Calculated properties

When barium platinum phosphide (BaPt2P) [I4_1/amd] is calculated with r²SCAN+rVV10, the density ρ is 8.96 g/cm³, the decomposition energy ΔE_d (compound minus competing phases) is 18 meV atom⁻¹, the cohesion energy is 5.47 eV/atom and the total density of states (TDOS) at E_F is 0.30 per eV per atom.